scalar-relativistic r²SCAN run on isolated neutral V–Ag atom pair, most stable electronic state found, E = 0 for the dissociated atoms (remark: not checked against measurements; r2SCAN's free V atom has a configuration that isn't the lowest in CCSD(T)) finished: interaction energy (1.5 Å apart) = 13.70 eV, interaction energy (1.6 Å apart) = 8.584 eV, interaction energy (1.8 Å apart) = 2.904 eV, interaction energy (2 Å apart) = 0.230 eV, interaction energy (2.2 Å apart) = -0.998 eV, interaction energy (2.4 Å apart) = -1.473 eV
scalar-relativistic PBE0 run on isolated neutral Cu–Mo atom pair, most stable electronic state found, E = 0 for the dissociated atoms (remark: not checked against measurements) finished: interaction energy (2.2 Å apart) = -1.059 eV
scalar-relativistic ωB97M-V run on isolated neutral Co–Sr atom pair, most stable electronic state found, E = 0 for the dissociated atoms (remark: not checked against measurements) finished: interaction energy (0.6 Å apart) = 931.1 eV, interaction energy (0.7 Å apart) = 535.1 eV, interaction energy (0.8 Å apart) = 299.4 eV, interaction energy (0.9 Å apart) = 173.0 eV, interaction energy (1 Å apart) = 103.3 eV, interaction energy (1.1 Å apart) = 63.03 eV
scalar-relativistic PBE0 run on an isolated pair of neutral Na and Ta atoms, lowest electronic state found, relative to the separate atoms (remark: not checked against measurements) finished: interaction energy (0.25 Å apart) = 7659.9 eV, interaction energy (0.3 Å apart) = 4895.0 eV, interaction energy (0.35 Å apart) = 3245.4 eV, interaction energy (0.4 Å apart) = 2243.2 eV, interaction energy (0.45 Å apart) = 1600.6 eV, interaction energy (0.5 Å apart) = 1163.9 eV